Calculated properties

Within optB86b-vdW, orthorhombic SrCaPb in Pnma is found to have a density of 5.32 g/cm³ and an energy above competing phases of -30 meV/atom. Within r2SCAN+U, rhombohedral Mg3MoO6 in R3 is found to have a density of 4.20 g/cm³ and an energy above competing phases of 40 meV/atom. As measured, Ir3Si (I4/mcm) has a density of 18.511 g/cm³ (X-ray). Within DFT (r2SCAN), tetragonal Ir3Si in I4/mcm is found to have a density of 18.32 g/cm³, an energy above competing phases of 28 meV/atom, a cohesive energy of 6.88 eV/atom and a states at Fermi level of 0.60 per eV per atom. rhombohedral Be15VS16 in R3m was studied in DFT (r2SCAN), where its density equals 2.43 g/cm³, its energy above competing phases equals 60 meV/atom and its cohesive energy equals 4.56 eV/atom. hexagonal TiMoN2 in P-6m2 (treated as non-magnetic) was studied in hybrid DFT (HSE06), where its density equals 7.49 g/cm³. trigonal La2PI2 in P-3m1 was studied in vdW-DF3-opt2, where its density equals 5.40 g/cm³, its energy above competing phases equals -48 meV/atom and its states at Fermi level equals 0.37 per eV per atom. Within DFT (r2SCAN), orthorhombic V4GaC2 in Cmcm is found to have a density of 6.31 g/cm³, an energy above competing phases of 51 meV/atom, a cohesive energy of 5.78 eV/atom and a states at Fermi level of 0.55 per eV per atom. Within DFT (r2SCAN), trigonal LiMgAu in P3m1 is found to have a density of 7.53 g/cm³, an energy above competing phases of -2 meV/atom, a cohesive energy of 2.74 eV/atom and a states at Fermi level of 0.31 per eV per atom. trigonal palladium(II) metaarsenate in P-31m was studied in DFT (r2SCAN), where its density equals 6.15 g/cm³ and its energy above competing phases equals -22 meV/atom. La3NiIr2 in Pnma was studied in DFT (PBEsol), where its density equals 10.38 g/cm³, its energy above competing phases equals 31 meV/atom and its states at Fermi level equals 0.62 per eV per atom. Within DFT (r2SCAN), hexagonal Ba3SrSb2O9 in P63/m is found to have a density of 5.97 g/cm³, an energy above competing phases of -39 meV/atom and a cohesive energy of 5.11 eV/atom. orthorhombic SrNi2Si in Pmmn was studied in DFT (r2SCAN), where its density equals 5.27 g/cm³, its energy above competing phases equals -51 meV/atom, its cohesive energy equals 4.45 eV/atom and its states at Fermi level equals 0.33 per eV per atom. orthorhombic Sc23GaAl40O96 in C222 was studied in DFT (r2SCAN), where its density equals 3.89 g/cm³, its energy above competing phases equals 37 meV/atom and its cohesive energy equals 6.65 eV/atom. Within r2SCAN+rVV10, monoclinic ZnInAlS4 in P21/m is found to have a density of 3.73 g/cm³, an energy above competing phases of 20 meV/atom and a cohesive energy of 3.92 eV/atom. monoclinic Na15Ba12AgAs16 in Cm was studied in r2SCAN+rVV10, where its density equals 4.56 g/cm³, its energy above competing phases equals 5 meV/atom and its cohesive energy equals 3.15 eV/atom. When SmTaO4 (C2/c) is measured, the density is 8.55 g/cm³ (X-ray diffraction). Within DFT (r2SCAN), M-samarium orthotantalate is found to have a density of 8.51 g/cm³ and an energy above competing phases of -65 meV/atom. Within DFT (r2SCAN), hexagonal Hf2InB in P63/mmc is found to have a density of 10.57 g/cm³, an energy above competing phases of 61 meV/atom, a cohesive energy of 5.87 eV/atom and a states at Fermi level of 0.48 per eV per atom. rhombohedral calcium nitride chloride in R-3m was studied in r2SCAN+rVV10, where its density equals 2.88 g/cm³, its energy above competing phases equals -143 meV/atom and its cohesive energy equals 4.53 eV/atom. Within DFT (r2SCAN), orthorhombic CuHf6N4 in Cmcm is found to have a density of 13.36 g/cm³, an energy above competing phases of 11 meV/atom, a cohesive energy of 7.10 eV/atom and a states at Fermi level of 0.25 per eV per atom. orthorhombic RbGaGeAs4 in Pnma was studied in r2SCAN+rVV10, where its density equals 4.90 g/cm³, its energy above competing phases equals -13 meV/atom and its cohesive energy equals 3.25 eV/atom. Ca2PdAl3 in Cm was studied in DFT (r2SCAN), where its density equals 3.41 g/cm³, its energy above competing phases equals 71 meV/atom, its cohesive energy equals 3.70 eV/atom and its states at Fermi level equals 0.34 per eV per atom. Hg8Cd15NbSe16S8 in P1 was studied in r2SCAN+rVV10, where its density equals 6.15 g/cm³, its energy above competing phases equals 92 meV/atom, its cohesive energy equals 2.62 eV/atom and its states at Fermi level equals 0.06 per eV per atom. Within r2SCAN+rVV10, monoclinic Tl2TeO2F4 in C2/m is found to have a density of 7.30 g/cm³, an energy above competing phases of 29 meV/atom and a cohesive energy of 3.58 eV/atom. Within r2SCAN+rVV10, trigonal YZr2N3 in P-3m1 is found to have a density of 6.83 g/cm³, an energy above competing phases of 10 meV/atom, a cohesive energy of 7.15 eV/atom and a states at Fermi level of 0.26 per eV per atom.